r²SCAN+D3(BJ)-ATM run on Sr2CaGa2Ge2 (Immm), neutral Ca-on-Sr antisite, 35-atom cell, from the pure elements finished: ΔEf = -0.03 eV
DFT-r2SCAN run on TaNbMo₂ (P4/mmm), W substitutional on Mo (W_Mo), 6.25% W finished: length of lattice vector a = 3.217 Å, unit-cell parameter c = 6.440 Å, average nearest-neighbor distance at the 8-coordinate dopant site = 2.792 Å, change in cell volume per atom = 0.133 %